Computed values

Crystal  Case  Method  Remark  Result
amorphous TiO2  one N2 molecule  rev-vdW-DF2 on r2SCAN+rVV10 geometries  not checked against measurements; a learned potential made the glass  binding energy at the deepest site in the host (free gas as zero, negative if bound, median across 5 cells) 1.23 eV
glassy TiSi2O6  one Ar atom  r2SCAN on r2SCAN+rVV10 geometries  not checked against measurements; a learned potential made the glass; in some cells counted from a lower form of the glass  binding energy at the deepest site in the host (free gas as zero, negative if bound, median across 5 cells) -0.06 eV
glassy Y2O3  one N2 molecule  r2SCAN+rVV10  not checked against measurements; a learned potential made the glass; in some cells counted from a lower form of the glass  binding energy at the deepest site in the host (free gas as zero, negative if bound, median across 5 cells) 0.27 eV; ZPE-corrected solution energy at the most stable site (relative to the free gas, negative if bound, median of 5 cells) 0.34 eV